First-principles data

dissociation of adsorbed CH₃C(N)NC(CH₂)CH₂ into adsorbed CH₂C(CH₂)NC(CH₂)N and an adsorbed H atom on Ni-terminated δ-Ni₂Si(100) (axes b < a < c) was studied in r²SCAN+rVV10//rev-vdW-DF2 (remark: not checked against measurements), where its ΔrE for separately adsorbed species equals 0.84 eV.
surface decomposition of CH₃C(CH₂)(CH₃)N* to CH₃C(CH₂)CH₃* + N* on the Si termination of TaSi₂(101̄2) was studied in RPBE//rev-vdW-DF2 (remark: not checked against measurements; the surface itself rearranges), where its ΔrE for separately adsorbed species equals 0.25 eV.